Simulation summary

* InAuCuBi in P3m1, (11-20) surface, 4.3 Å film: PBEsol E_vac − EF 4.50 eV
* Lu1 Nb1 O6 Sr2 in P2₁/c, neutral Lu-site vacancy, 40-site supercell, all Δμ = 0 relative to the elemental phases: PET-OMat-S+D3(BJ) (machine-learned potential) defect formation enthalpy ΔHf 13.75 eV
* Zr12In3Ga in P4/mmm, neutral In vacancy (site 2 of 2), 32-atom cell, from the pure elements: HSE06 (remark: doubtful: it includes the strain energy of another functional's geometry) defect formation enthalpy ΔHf 4.04 eV
* Al1 Ca1 Ni1 in Pbcm: PBEsol density of states within about 0.4 eV of the Fermi energy 0.531 states/eV per atom, shear modulus (VRH average) 32.71 GPa, modulus of elasticity (Hill average) 84.41 GPa, Poisson's ratio (Voigt–Reuss–Hill average) 0.290, aggregate compressional wave velocity VP 5.449 km s⁻¹, S-wave velocity of the polycrystalline material 2.963 km s⁻¹